- first transition state in the aqueous cleavage of the In-N bond of InCl2(H2O)-NHIn(OH)2(H2O) (a cluster model of InN) by H2O2 (keeping its O-O bond), 3 further explicit waters, etchant at 1 mol/L, a path on which the metal first binds the new group; at this point: In-O forms and H transfer: B3LYP-D4/C-PCM In-N distance (bond to the leaving group) 2.181 Å, magnitude of the imaginary frequency 572 cm-1, In-O distance (forming bond) 2.443 Å, angle between the forming bond and the bond to the leaving group 80 degrees
- first activated complex formed as HF splits the indium–nitrogen bond of InF2(H2O)-NHIn(OH)2(H2O) (a cluster mimicking InN) in aqueous solution, 3 further explicit waters, etchant at 1 mol/L, a path on which the metal first binds the new group; at this point: In-F forms: B3LYP-D4/C-PCM In-N distance (bond to the leaving group) 2.172 Å, magnitude of the imaginary frequency 96 cm-1, In-F distance (forming bond) 2.533 Å, angle between the forming bond and the bond to the leaving group 79 degrees